Computed values

[HSE06+D3] Zr₂TiS₃Se₃ (Cm): unit cell dimension a = 18.86 Å, lattice parameter b = 3.633 Å, lattice parameter c = 6.165 Å, D_calc = 4.431 g/cc, mean nearest-neighbour (NN) spacing = 2.517 Å, lattice angle β of the conventional cell = 90.50 degrees
[DFT-r2SCAN] Mg₄Sc₃Ag (P4/mmm), Ti replacing Sc (14-fold site), on 1 of 12 sublattice sites (remark: doubtful: the cells may be in different spin or electronic states, so their differences needn't come from the stated change): unit cell dimension a = 3.445 Å, lattice parameter c = 14.64 Å, average distance from the dopant site to its 14 nearest neighbors = 3.250 Å, relative variation of the volume per atom = -0.947 %
[DFT-r2SCAN] MnCoZn₂ (P4mm): unit cell dimension a = 3.759 Å, lattice parameter c = 7.326 Å
[DFT-r2SCAN] CdBiS₂Cl (C2/m): unit cell dimension a = 12.87 Å, lattice parameter b = 3.986 Å, lattice parameter c = 9.479 Å
[DFT-r2SCAN] Rb₂PdH₆ (Fm3̄m), Cs replacing Rb, on 1 of 8 sublattice sites: unit cell dimension a = 8.593 Å, average distance from the dopant site to its 12 nearest neighbors = 3.146 Å, relative variation of the volume per atom = 2.372 %
[r2SCAN+D3(BJ)] MoSTe (P6̄m2): unit cell dimension a = 3.338 Å, lattice parameter c = 13.24 Å
[DFT-r2SCAN] Co₇Ge₃Si (P3m1), Fe replacing Co (next to 6 Co, 2 Ge and 3 Si), on 1 of 21 sublattice sites: unit cell dimension a = 3.913 Å, lattice parameter c = 10.00 Å, average distance from the dopant site to its 11 nearest neighbors = 2.494 Å, relative variation of the volume per atom = 0.371 %
[DFT-r2SCAN] hexagonal magnesium diboride, Br replacing B, on 1 of 48 sublattice sites: unit cell dimension a = 3.100 Å, lattice parameter c = 3.543 Å, average distance from the dopant site to its 3 nearest neighbors = 2.224 Å, relative variation of the volume per atom = 2.999 %
[DFT-r2SCAN] CdIn2GeAs4 (I-42m), Pb substituting for Ge, 1 in 4: unit cell dimension a = 6.089 Å, lattice parameter c = 11.86 Å, average distance from the dopant site to its 4 nearest neighbors = 2.685 Å, relative variation of the volume per atom = 2.247 %
[DFT-r2SCAN] Sc₃FeC₃ (Cmcm), Pt replacing Fe, on 1 of 4 sublattice sites: unit cell dimension a = 8.254 Å, lattice parameter b = 9.600 Å, lattice parameter c = 4.676 Å, average distance from the dopant site to its 3 nearest neighbors = 2.022 Å, relative variation of the volume per atom = 1.737 %
[DFT-r2SCAN] Hf3Ni4Ge2Si2 (C2/m), In substituting for Si, 1 in 6: unit cell dimension a = 7.514 Å, lattice parameter b = 12.80 Å, lattice parameter c = 3.881 Å, average distance from the dopant site to its 6 nearest neighbors = 2.523 Å, relative variation of the volume per atom = 2.191 %
[r2SCAN+rVV10] stibnite antimony sulfide, Pd replacing Sb (3-fold site), on 1 of 16 sublattice sites: unit cell dimension a = 11.41 Å, lattice parameter b = 3.890 Å, lattice parameter c = 10.91 Å, average distance from the dopant site to its 3 nearest neighbors = 2.318 Å, relative variation of the volume per atom = -1.847 %